Simulation summary

HSE06 gives a near-interface C dangling bond with three Si neighbours in SiO2 on the polar 4H-SiC surfaces (0.8 Å into the 4H-SiC from interface 2, the C face, (000-1), of 4H-SiC against SiO2, total charge 0, reaction: C-H → bare C + H in a nearby bond) (remark: one path at one site in one model; this method missed its lab check) a forward reaction barrier of 3.60 eV, an ETS − EFS of 0.32 eV and a reaction energy of 3.27 eV.
RPBE predicts that a Si dangling bond (backed by three Si, a centre of the Pb family) near the interface of SiO2 on Si(110) (0.9 Å into the Si from interface 1, total charge 0, reaction: Si• + HCl → Si-Cl + H) (remark: one path at one site in one model; the released atom ends up bonded, not free; not checked against measurements) has a forward reaction barrier of 0.21 eV, an ETS − EFS of 1.17 eV and a reaction energy of -0.96 eV.
r2SCAN+rVV10 gives a regular Si-N bond near the interface of Si3N4 on the polar faces of GaN (1.1 Å into the amorphous Si3N4 from interface 2, the N face, (000-1), of GaN against Si3N4, total charge 0, reaction: Si-N + H2 → Si-H + H-N) (remark: one path at one site in one model; the bonds that change differ from those named; not checked against measurements) a forward reaction barrier of 2.42 eV, an ETS − EFS of 2.22 eV and a reaction energy of 0.19 eV.
RPBE predicts that a regular Si-O bond near the interface of HfO2/SiO2 on Si(001) (1.7 Å into the amorphous SiO2 from interface 1, the upper (001) face of Si against SiO2, total charge 0, reaction: among the atoms of Si-O + H2O, a step that breaks Hf-O and O-H and forms O-H and Si-O) (remark: one path at one site in one model; a more direct path may be much lower; not checked against measurements) has a forward reaction barrier of 2.79 eV and an ETS − EFS of 0.46 eV.
HSE06 predicts that a Si dangling bond (backed by two Si and one Ge, a centre of the Pb family) near the interface of SiO2 on Si0.75Ge0.25(001) coherently strained to Si (0.9 Å into the Si0.75Ge0.25 from interface 1, total charge 0, reaction: Si-H → bare Si + H in a nearby bond) (remark: one path at one site in one model; more than one step, with one saddle converged; this method missed its lab check) has a forward reaction barrier of 2.57 eV.
r2SCAN+rVV10 predicts that a regular In-O bond near the interface of amorphous Al2O3 on amorphous InGaZnO4 (2.0 Å into the amorphous InGaZnO4 from interface 1, total charge 0, reaction: among the atoms of In-O + HF, a step that breaks In-O, In-O, In-O, In-O, Zn-O, O-Al and O-H and forms In-O, In-O, In-F, In-O, O-Al, O-Al and O-H) (remark: one path at one site in one model; a more direct path may be much lower; not checked against measurements) has a forward reaction barrier of 0.79 eV and an ETS − EFS of 1.30 eV.